DFT results

Within r²SCAN, Ga2 Mn5 Si1 (I4/mmm, tetragonal) (remark: the magnetic order is undecided) is found to have a net moment of 0.84 μB/atom.
Fe2 Mn1 Sn3 (Cmmm, orthorhombic) was studied in r²SCAN, where its density equals 7.74 g/cm³, its energy above competing phases equals 40 meV/atom, its cohesive energy equals 3.70 eV/atom and its states at Fermi level equals 0.62 per eV per atom.
BaSO4 (Pnma) was studied in r²SCAN, where its energy of formation equals -2.45 eV/atom. Experimentally, it has a formation enthalpy of -1473.2 kJ/mol, or -2.5448 eV/atom (298 K).
F6 Na1 Sb1 (Fm3̄m, cubic) was studied in r²SCAN, where its energy of formation equals -2.72 eV/atom. Measurements on it find a formation enthalpy of -2060 kJ/mol (298 K).